Computed values

Calculations on the TaNbN2 (11-20) surface [P-6m2] (7.4 Å thick film) with DFT (PBE) yield a work function φ of 4.24 eV.
With HSE06 hybrid DFT, we obtain for the trigonal Te (0001) surface (17.9 Å thick film) a work function φ of 5.16 eV. When Te (P3121) is measured, the work function is 4.7 eV (contact potential).
With DFT (PBEsol), we obtain for Pb(Bi) (site 3 of 4) in a sheet of SnGeBi4Se8 (with 25% lead) (remark: doubtful) a work function φ of 5.42 eV.
With DFT (PBE), we obtain for the Ta2GaAl (110) surface [Pmmm] (9.3 Å thick film) a work function φ of 4.55 eV.
With optB88-vdW, we obtain for the TiMoN (110) surface [I4_1md] (7.4 Å thick film) a work function φ of 3.74 eV.
Calculations on the RhPt (11-20) surface [R-3m] (8.2 Å thick film) with DFT (PBEsol) yield a work function φ of 5.18 eV.
Calculations on the (11-20) surface of WC-type NbN [P-6m2] (8.8 Å film) with DFT (PBEsol) yield a work function φ of 4.12 eV. When NbN (phase not stated) is measured, the work function is 3.92 eV.
With r2SCAN meta-GGA, we obtain for the ε-FeSi (001) surface (4.4 Å thick film) (remark: doubtful) a work function φ of 4.58 eV.
With DFT-LDA, we obtain for the CoCu2 (001) surface [I4/mmm] (5.5 Å thick film) a work function φ of 5.07 eV.
With revPBE, we obtain for a (101) thin film of TiH2 (roughly 8 Å in thickness, outermost H sites occupied by Cl) a work function φ of 3.63 eV.
Calculations on the Fe3Si (111) surface [Pm-3m] (4.1 Å thick film) with DFT (PBE) yield a work function φ of 4.79 eV.
Calculations on the Ti2PBr (11-20) surface [P-6m2] (8.4 Å thick film) with DFT (PBE) yield a work function φ of 3.55 eV.
Calculations on the (11-20) surface of Zr2CN [R-3m] (4.9 Å film) with DFT (PBEsol) yield a work function φ of 3.38 eV.
With r2SCAN meta-GGA, we obtain for the RuC2 (100) surface [Pmmn] (5.1 Å thick film) (remark: doubtful: the cells may differ in a second way, such as a distortion that only some of them made, so their differences needn't come from the stated change) a work function φ of 4.84 eV.
With DFT (PBEsol), we obtain for the GaAlSb2 (11-20) surface [R3m] (6.5 Å thick film) a work function φ of 4.82 eV.
Calculations on the (001) surface of RhGe [Pnma] (12.9 Å film) with DFT (PBE) yield a work function φ of 4.45 eV.
With DFT (PBE), we obtain for a freestanding sheet of TiSnTe2Se2 (remark: doubtful: the cell's symmetry or starting geometry may have kept it from a lower structure) a work function φ of 5.36 eV.
With WC, we obtain for the (010) surface of NbWMo2 [Cmm2] (4.5 Å film) a work function φ of 4.30 eV.
Calculations on the (11-20) surface of InGaP2 [R-3m] (5.6 Å film) with DFT (PBEsol) yield a work function φ of 4.75 eV.
Calculations on the TiVGe2Si2 (100) surface [C2] (4.2 Å thick film) with DFT-LDA yield a work function φ of 4.64 eV.
With r²SCAN+D3(BJ), we obtain for the Cu (111) surface (16.8 Å thick film) a work function φ of 4.77 eV. Measurements on it find a work function of 4.94 eV (single crystal, (111) face, clean surface).
With DFT (PBE), we obtain for the (100) surface of GePb2 [I-4m2] (9.3 Å film) a work function φ of 3.83 eV.
With DFT (PBEsol), we obtain for the Ni2GaAs (100) surface [Pmn2_1] (3.5 Å thick film) a work function φ of 4.57 eV.
With r2SCAN meta-GGA, we obtain for the WMo (010) surface [Cmmm] (4.5 Å thick film) a work function φ of 4.57 eV.
Calculations on Br(Se) in a sheet of In2SeS (1/9 substitution) with DFT (PBEsol) (remark: doubtful) yield a work function φ of 4.27 eV.
With DFT (PBE), we obtain for the FePt2Hg (110) surface [P4/mmm] (4.1 Å thick film) a work function φ of 4.87 eV.
With DFT (PBE), we obtain for the ZrTiNbN3 (010) surface [Imm2] (4.4 Å thick film) a work function φ of 2.76 eV.
Calculations on the (101) surface of LaMn2Si2 [I4/mmm] (3.7 Å film) with BLYP yield a work function φ of 4.32 eV.
With r2SCAN meta-GGA, we obtain for a (010) film of Ag2InSn (about 10 Å thick (on the ordered crystal's own axes)) a work function φ of 4.21 eV.
With DFT-LDA, we obtain for the (010) surface of NiSi [Pmmn] (6.5 Å film) a work function φ of 4.95 eV. Experimentally, NiSi (Pnma) has a work function of 4.84 eV.
With DFT (PBE), we obtain for the In2AuSb3 (010) surface [Imm2] (20.9 Å thick film) a work function φ of 4.68 eV.
With DFT (PBE), we obtain for a (111) film of In (about 10 Å thick) a work function φ of 3.78 eV.